Q: What does r2SCAN give for Ge (Fd-3m) with Be on 3.12% of the Ge sites (1.4×10²¹ cm⁻³) (periodic array of neutral dopants, at the undoped r2SCAN lattice, site symmetry -43m) (remark: not checked against measurements)?
A: The mean bond distance between the beryllium atom and its first neighbours is 2.272 Å, the Be displacement from the substitutional site is 0.00 Å and the mean NN distance dNN of the replaced atom (undoped host) is 2.458 Å.